triclinic Sr12(O2)13 (P-1, no. 2) / G0W0 from r2SCAN, before the exciton / one-shot GW bandgap before subtracting the exciton binding energy 1.89 eV
La4BiO4Br (C2/c) / r²SCAN / ΔHf -3.05 eV/atom
Os2Be (Pnma) / r²SCAN / mass per unit volume 17.83 g/cm³ / E_compound − E_competing phases 333 meV per atom / cohesive energy per atom 6.53 eV/atom / N(EF) 0.80 per eV per atom
orthorhombic RbLiAu2Te2 (Cmme, no. 67) / HSE06 / calculated Eg (direct) 1.97 eV
monoclinic silver plumbite (Ag2PbO2) (C2/c, no. 15) / r2SCAN+rVV10 / mass per unit volume 8.84 g/cm³ / E_compound − E_competing phases -4 meV per atom / cohesive energy per atom 3.65 eV/atom
trigonal CaAgBr3 (P-3m1, no. 164) / DD-r2SCANH with spin-orbit coupling / Eg^dir − Eg (DD-r2SCANH) 0.00 eV
triclinic LuSc2Te2Br5 (P-1, no. 2) / r2SCAN+D4 (remark: the crystal is unstable) / ΔE for Br(s) release 1.32 eV/atom
LiHfTiO4 (Imma) / HSE06 / calculated bandgap 1.78 eV
monoclinic AgHgInI6 (C2, no. 5) / PBE / mass per unit volume 2.52 g/cm³ / E_compound − E_competing phases 24 meV per atom / cohesive energy per atom 1.82 eV/atom
monoclinic Sr2SiO3(CO3) (P21, no. 4) / HSE06 / calculated bandgap 6.25 eV
tetragonal TiWO4 (I41md, no. 109) / r2SCAN+U fit to orders / width of the magnon spectrum from mapping the energies of magnetic orders onto a spin model 139 meV / Curie–Weiss temperature ΘCW from exchange parameters fitted to magnetic orderings 228 K
orthorhombic Cs2MgCl4 (Pnma, no. 62) / r2SCAN+rVV10 / calculated Eg (direct) 5.78 eV